Computed values

Q: What does DFT (r2SCAN) give for the (010) face of Ga₂Rh₂NiMn (Immm)?
A: The E_surf is 1.7 J/m^2.